Within PBEsol, LuSc3C2F4 (space group Cm, no. 8) (remark: doubtful) is found to have a mean electronic dielectric constant ε∞ of 7.397 and a directionally averaged long-wavelength refractive index of 2.720.

Li2CdSiTe3Se (space group Cm, no. 8) was studied in PBEsol (remark: doubtful), where its mean electronic dielectric constant ε∞ equals 7.216 and its directionally averaged long-wavelength refractive index equals 2.686.

CaSnZnCdO4 (space group Pm, no. 6) was studied in PBEsol (remark: doubtful), where its mean electronic dielectric constant ε∞ equals 5.948 and its directionally averaged long-wavelength refractive index equals 2.439.

Within AK13, AgAl3In2Se8 (space group P-4, no. 81) is found to have a mean electronic dielectric constant ε∞ of 5.318 and a directionally averaged long-wavelength refractive index of 2.306.